Simulation summary

* gaseous Nb(SiH3)Cl4, name: tetrachloro(silyl)niobium: ωB97X-D3(BJ) R_Nb–Si 2.593 Å, shortest distance from the central niobium atom to a ligand chlorine atom 2.249 Å, longest Nb–Cl distance from the central atom to a ligand 2.294 Å, θ_min(Cl–Nb–Cl) 95 deg, widest Cl–Nb–Cl angle 153 deg, minimum Cl-Nb-Si angle 77 deg